Simulation summary

crystal  space group  theory  average DOS within approximately ±0.4 eV of the Fermi level [states/eV per atom]
Pb₃SnHg₂Te₆  P3m1  r2SCAN  0.272